At the HSE06 level, a F_C-Ga_Si pair in 4H-silicon carbide (lowest formation energy configuration for each q) (remark: not checked against measurements) shows a (+2/0) charge transition level above the VBM at -1.5% hydrostatic volume change of 1.597 eV, a (+2/0) charge transition level above the VBM at +1.5% hydrostatic volume change of 1.578 eV, an ε(+2/0) − E_VBM at -2% biaxial (001) strain of 1.368 eV, an ε(+2/0) − E_VBM at +2% biaxial (001) strain of 1.595 eV, a thermodynamic transition level (+2/0) relative to the valence band maximum, uniaxial stress along [100] giving -1% strain, energetically preferred orientation of 1.457 eV and a thermodynamic transition level (+2/0) relative to the valence band maximum, uniaxial stress along [100] giving +1% strain, energetically preferred orientation of 1.550 eV.

According to HSE06 on r²SCAN geometries, an In atom (bonded to 5 O at 2.07 to 2.22 Å) in amorphous In-Ga-Zn oxide (In:Ga:Zn = 10:1:1) (defect-free, quenched sample 5) (remark: such values missed their lab check, which had only other elements; a learned potential made the glass) has a QCC C_Q for In-115 of 180 MHz.

At the G0W0@ωB97X-D3(BJ)//ωB97X-D3(BJ) level, gaseous TiCpCl2 (name: dichloro(cyclopentadienyl)titanium) (remark: not checked against measurements) shows a binding energy of the occupied level numbered 13 from the HOMO, degenerate sets counted once of 23.4 eV, a binding energy of the occupied level numbered 14 from the HOMO, degenerate sets counted once of 23.8 eV and a binding energy of the occupied level numbered 15 from the HOMO, degenerate sets counted once of 27.9 eV.

At the HSE06-D3(BJ)//r²SCAN+rVV10 level, the reaction N-Ta(NtBu)(NEt2)2* + N2H4 → N-Ta(NtBu)(NEt2)(NHNH2)* + HNEt2 (co-reactant's ligand exchange; following N-H* + Ta(NtBu)(NEt2)3 → N-Ta(NtBu)(NEt2)2* + HNEt2; the grafted Ta is bonded to one NH of the surface) on β-Si3N4(0001) (NH2: 6.0/nm², NH: 6.0/nm²) (cell area 1.50 nm²) (remark: not checked against measurements) shows an adsorption energy E_ads of the reactant (negative = exothermic) of -0.49 eV, a net energy change from isolated reactants to isolated products of -0.30 eV and a reaction energy from isolated reactants to adsorbed products (before desorption) of 0.09 eV.

At the HSE06 ΔSCF on r²SCAN+rVV10 geometries level, a C atom (bonded to 3 H and C; C-C 1.50 Å) of intact adsorbed Si(OEt)4 on HfO2(-111) (monoclinic, fluorinated, F coverage 18.3 nm⁻²) (coverage = 0.76/nm2) (remark: not checked against measurements; the surface is metastable, as it has a lower form; a bond of the surface opens) shows a shift in C 1s core-electron binding energy from that of C bonded to 3 H and C in gas-phase Si(OEt)4 of 0.67 eV.

According to r²SCAN-D4/SMD//B3LYP-D4, Sc–N bond scission in Sc(OH)2(H2O)-NHSc(OH)2(H2O), a molecular model of ScN, via acidic hydrolysis with H3O⁺ in water (3 additional explicit water molecules, 1 M etchant, hydrolysis) (remark: this method missed its lab check; the metal has fewer neighbors than in many solids, so may react far more easily than its film; the metal may hold too few waters; ωB97M-V's barriers on metals are below measured ones; forms with a further bridge, which can be much lower, were left out) has an activation free energy at 25 °C (largest rise from the reactants or any earlier minimum) of 48.1 kJ/mol and a log10 of the per-bond transition state theory rate in s⁻¹ at 25 °C in 1 M etchant of 4.4.

At the ωB97X-D3(BJ) level, the gas-phase ligand exchange PtH(MeCp)(CH3)2 + BH3 → PtH2(MeCp)(CH3) + BH2CH3 shows a distance between the newly bonded Pt and H atoms in the first product of 1.55 angstrom, a Mayer bond order of the first product's new platinum–hydrogen bond of 0.87, a Hirshfeld atomic charge of platinum in product 1 of 0.34 e, a B-C bond length in the second product (bond formed by the reaction) of 1.56 angstrom, a Mayer's bond order for the new boron-carbon bond in the second-listed product of 1.16 and a B Hirshfeld charge (product 2) of 0.18 e.

At the harmonic transition-state theory on rev-vdW-DF2 level, RuF5* + H* → RuF4* + HF* on Ru(0001) (11.8 H/nm² precoverage) (supercell area of 1.02 nm²) (remark: this method missed its lab check on clean surfaces' barriers; only an estimate, as no saddle converged; may be too fast, as any rise to the separated fragments isn't counted) shows a lg(kf/s⁻¹) at 200 °C, site-normalised, unit coverages of -2.5, a lg(kf/s⁻¹) at 300 °C, site-normalised, unit coverages of 0.3 and a lg(kf/s⁻¹) at 400 °C, site-normalised, unit coverages of 2.3.

According to PBEsol, a 2-atom Au cluster on bare RuO2(110) (lowest form found, unreacted with the surface) (remark: the same calculation in r2SCAN+rVV10 missed its lab check; the slab's magnetism may be an artefact) has an average adatom–adatom binding energy per atom of the cluster, isolated-adatom reference (positive = attractive) of 0.84 eV, a dissociation energy for loss of one atom as an isolated adatom of 1.67 eV, an energy per atom relative to the bulk metal of 1.02 eV and an Eb/n relative to isolated gas-phase atoms (positive = bound) of 2.72 eV.

According to r²SCAN+rVV10//rev-vdW-DF2, the surface reaction CHCHCHCCH* + O* ⟶ CHCCHCHC* + OH* on the Cu(111) slab (remark: not checked against measurements) has a ΔEr (each adsorbed species calculated separately) of -0.10 eV.

According to r²SCAN + harmonic transition-state theory, diffusion of interstitial helium in orthorhombic zirconium disilicide (Cmcm, no. 63) (along the [001] axis of maximum diffusivity) (remark: not checked against measurements; most of the impurity would be trapped at vacancies, so a measured diffusivity would be lower; reaching this path from the most stable site may cost more) has a log10 of the diffusion coefficient in m²/s at 100 °C of -21.9, a log10 of the diffusion coefficient in m²/s at 400 °C of -14.9, a log10 of the diffusion coefficient in m²/s at 800 °C of -11.4, a diffusion Ea (local Arrhenius slope, 400 °C) of 1.20 eV and a log₁₀[D₀/(m² s⁻¹)] at 400 °C of -5.9.

At the HSE06 level, a K_In center in rhombohedral indium gallium zinc oxide (R3m, no. 160) (ordered host, defect in charge state -2) (remark: its small supercell probably lowers the symmetry) shows a K–O distance to the 3 nearest O neighbors of 2.48 angstrom, a K–O stretching force constant for the 3 nearest O neighbors of 2.9 eV/Å², a distance from K to each of its 4th through 6th closest O neighbors of 2.50 angstrom and a radial spring constant between potassium and the 4th to 6th closest oxygen atoms of 2.5 eV/Å².

According to DD-PBE0 on HSE06 geometries, a N_O-H_i pair in α-quartz germanium dioxide (P3121, no. 152) (charge +1, spin 1/2, about C1 symmetry, nucleus: O with 2 Ge at 1.74 to 1.75 Å, 3.16 Å from the atom with the most spin) has a ¹⁷O Fermi contact term of -1.58 MHz, a ¹⁷O anisotropic hfi parameter (A∥ − a)/2 of -2.03 MHz, an e²qQ/h for ¹⁷O of -7.38 MHz and a spin-up minus spin-down electron count in the atom's Voronoi cell of 0.009 electrons.

According to r2SCAN, an O atom (bonded to 2 In and 2 Ga; 3.31 Å from the defect) at interstitial H (charge -1; as a hydroxyl; nearest metals In at 2.4 Å, Ga at 2.4 Å, Ga at 2.5 Å, Ga at 2.8 Å and Ga at 3.1 Å) in amorphous In-Ga-O with In:Ga = 1:1 (remark: not checked against measurements; a learned potential made the glass; it may ionize in a larger cell; metals trap two of the electrons, and in HSE06 such forms are almost never as stable as charge +1; without the cell's charged background, about 0.2 eV higher per unit of positive charge; with the core hole its sign may differ) has an O 1s XPS binding energy shift (initial-state approximation) referenced to the mean of all O sites in the defect-free film of -0.14 eV and an O 1s binding energy shift in the initial-state approximation, relative to the same atom without the defect of -0.33 eV.

According to r²SCAN ΔSCF on r²SCAN+rVV10 geometries, an N atom (bonded to 2 C, and to Zr of the surface) of intact adsorbed imidazole on hydroxylated monoclinic ZrO2 (-111) facet with 4.5 μ-OH groups per nm² (coverage = 0.75/nm2) (remark: not checked against measurements) has a core-level N 1s binding-energy shift (relative to N bonded to 2 C in gaseous imidazole) of 0.02 eV, an initial-state part of the N 1s shift (relative to N bonded to 2 C in gaseous imidazole) of 1.45 eV and a final-state (screening) part of the N 1s shift (relative to N bonded to 2 C in gaseous imidazole) of -1.43 eV.

According to HSE06, an O dangling bond (backed by one Si) near the interface of SiO2 on 3C-SiC(001) (3.6 Å into the amorphous SiO2 from interface 1) (remark: one site in one model; its depth differs with its charge) has a spin-only total magnetic moment of the supercell, charge state -1 of 0.00 μB, an O–Si bond length, the shortest bond of the O atom, in charge state -1 of 1.591 angstrom and a partial charge of the oxygen atom from intrinsic atomic orbitals, charge state -1 of -0.97 e.

According to RPBE//r²SCAN+rVV10, the reaction Ga(NMe2)2* + F* → GaF(NMe2)2(g) at the added Ga atom (originally bonded to 6 F) on GaF3(01-12) carrying one additional GaF3 formula unit (2.01 nm² supercell) (remark: not checked against measurements; a state may be metastable) has a desorption energy (E_des) of the etch product of 1.34 eV.

According to optB88-vdW on rev-vdW-DF2 geometries, an ordered monolayer of the thiol C11H24OS (R-SH → RS* + ½ H2, R = 11-hydroxyundecyl) on clean silver (111) surface (4.63 × 10¹⁴ molecules/cm², 1 per cell) (remark: not checked against measurements; noisy by about 0.05 eV) has a surface work function prior to functionalisation of 4.80 eV.

At the RPBE//r²SCAN+rVV10 level, the removal of one surface atom as GeH2Cl(g) on germanium (111) surface, fully hydrogen-terminated with one H per top Ge atom, after adsorbing 3.2 HCl per nm² (1.25 nm² supercell) (remark: not checked against measurements; a rebuilt layer, which a real surface needn't reach; an upper bound) shows an E_removal (easiest site found, any ligands from the surface) of 2.32 eV.

According to ωB97X-D3(BJ), the gas-phase protolysis Ir(EtCp)(CO)2 + CH3OH → Ir(CH3O)(CO)2 + EtCpH (EtCpH: 1-ethylcyclopentadiene) has an entropy change from separated reactants to the transition state on the singlet potential energy surface at 298 K and 1 bar of -173.8 J/(mol K) and a ΔZPVE from the separated reactants to the singlet TS of -7.7 kJ/mol.

According to binary-encounter-Bethe (BEB) theory on G0W0 levels//ωB97X-D3(BJ), gaseous As(O)H (name: hydridooxoarsenic) (remark: not checked against measurements) has a position of the maximum in the electron ionisation cross-section of 74 eV.

According to HSE06 on r²SCAN geometries, an O atom (bonded to 2 Ga and 1 Zn; 2.77 Å from the defect) at an O vacancy holding one H (charge -1; as H on metal; the missing O was bonded to 2 Ga and 1 Zn; nearest metals Ga at 1.5 Å, Ga at 1.6 Å, Zn at 2.0 Å, Ga at 3.5 Å and Zn at 3.5 Å) in In-Ga-Zn oxide (amorphous, 1:3:2 metal atomic ratio) (remark: such values missed their lab check; a learned potential made the glass; metals trap two of the electrons, and in HSE06 such forms are almost never as stable as charge +1) has a ¹⁷O QCC (C_Q) of 4.54 MHz.

According to r²SCAN with HSE06 band edges, a H_P center in cubic InAl3P4 (P-43m, no. 215) (atomically ordered alloy) (remark: a charge may not be stable; the host's gap may be too narrow) has a (-1/-2) charge transition level above the VBM of 2.35 eV and a (-1/-2) charge transition level below the CBM of 0.05 eV.

At the r2SCAN level, an O atom (bonded to 3 In; 3.87 Å from the defect) at an O vacancy holding two H (charge +2; as one H on metal and a hydroxyl; the missing O was bonded to 2 In and 2 Zn; nearest metals Zn at 1.9 Å, In at 2.1 Å, Zn at 2.6 Å, In at 3.0 Å and In at 3.6 Å) in amorphous In-Zn oxide (In:Zn = 1:1) (remark: such values missed their lab check; a learned potential made the glass) shows a ¹⁷O QCC (C_Q) of 3.70 MHz and an electric-field-gradient (EFG) asymmetry η of 0.36.